Computed values

Formula	Symmetry	Theory	Remark	Result
Cs4Pb4BrCl11	Pm, #6	MS2	-	directional harmonic mean hole mass ⟨1/mh*⟩⁻¹ 2.333 m0
Zn2In3GaTe8	C2, #5	PBEsol	-	directional harmonic mean hole mass ⟨1/mh*⟩⁻¹ 0.177 m0; mixing enthalpy with respect to I-4 ZnIn2Te4 and I-4 ZnGa2Te4 2.930 meV per atom
GaI3O9	P6_3, #173	r2SCAN	doubtful	directional harmonic mean hole mass ⟨1/mh*⟩⁻¹ 4.671 m0
CdInAlO4	R3m, #160	PBEsol	-	directional harmonic mean hole mass ⟨1/mh*⟩⁻¹ 2.793 m0